Computed values

compound & symmetry & functional & remark & highest phonon at Γ with LO-TO splitting [cm⁻¹] \\
\hline
KV$_{4}$O$_{10}$ & Cmcm & r2SCAN+D4 & the same as without the splitting, since it is a metal in r²SCAN+D4 & 1082 \\